Calculated properties

crystal & system & method & remark & shift in the top-electrode electron injection barrier, referenced to the stoichiometric interface [eV] \\
\hline
a shorted capacitor of wurtzite Al0.67Sc0.33N (0001) between Mo(110) electrodes & 8 cation planes thick, ordered alloy with zigzag chains of the rarer cation, bcc Mo strained to fit the film, single domain, with Mg in place of all the outermost cations at its top interface, polarized toward the top interface & r2SCAN+rVV10 & not checked against measurements; an interface reacted & -0.42 \\
Pca2_1 Hf$_{0.5}$Zr$_{0.5}$O$_2$(111) ferroelectric capacitor with Pt(111) electrodes under short-circuit boundary conditions & 6 cation planes thick, ordered alloy, fcc Pt strained to fit the film, abrupt single-domain model, polarization counted from cubic fluorite, with 1/2 H added for each outermost cation at its top interface, polarized away from the top interface & LDA on r2SCAN+rVV10 geometries & not checked against measurements; an electrode reconstructed in the reference capacitor & -0.29 \\
ferroelectric o-phase (Pca21) Hf$_{0.5}$Zr$_{0.5}$O$_2$ (001) layer between two grounded Ti-terminated TiN (111) contacts & 8 cation planes thick, ordered alloy, rock-salt TiN strained to fit the film, abrupt single-domain model, polarization counted from cubic fluorite, with 1 O added for each outermost cation at its top interface, polarized toward the top interface & LDA on r2SCAN+rVV10 geometries & not checked against measurements; a band edge is near the Fermi level in r2SCAN+rVV10, so carriers may spill into the film; electrons in the film probably pin an interface's barrier; the reference film became distorted at an interface & -0.03 \\
wurtzite Al$_{0.67}$Sc$_{0.33}$N(0001) thin-film capacitor with its top and bottom Pt(111) electrodes shorted together & 8 cation planes thick, ordered alloy with zigzag chains of the rarer cation, fcc Pt strained to fit the film, single domain, with 1/3 F added for each outermost cation at its top interface, polarized away from the top interface & TASK on r2SCAN+rVV10 geometries & not checked against measurements; an interface reacted & 0.23 \\
(001)-oriented polar orthorhombic Hf$_{0.5}$Zr$_{0.5}$O$_2$ film (space group Pca2_1) between two short-circuited RuAl(110) electrodes & thickness 8 cation planes, ordered alloy, CsCl-structured RuAl at the film's in-plane lattice, abrupt single-domain model, polarization from the cubic fluorite reference, 1/2 O per outermost cation added at the top interface, P pointing up, toward the top interface & LDA on r2SCAN+rVV10 geometries & not checked against measurements & 0.00 \\
a shorted capacitor of tetragonal (P4mm) BaTiO3 (001) between Pt(001) electrodes & 17 cation planes thick, ending in TiO2, fcc Pt strained to fit the film, abrupt single-domain model, with Nb in place of all the outermost cations at its top interface, polarized toward the top interface & LDA on r2SCAN+rVV10 geometries & not checked against measurements; a band edge may be pinned at the Fermi level; carriers spilled into the film in r2SCAN+rVV10, so barriers and fields reflect a pinned band edge, not the interface in the reference capacitor & 0.73 \\
orthorhombic (Pca2_1) HfO$_2$(001) ferroelectric capacitor with Mo(110) electrodes at zero bias & 8 cation planes thick, bcc Mo strained to fit the film, abrupt single-domain model, polarization counted from cubic fluorite, with 1/2 O removed for each outermost cation at its top interface, polarized toward the top interface & RPBE on r2SCAN+rVV10 geometries & not checked against measurements & -1.29 \\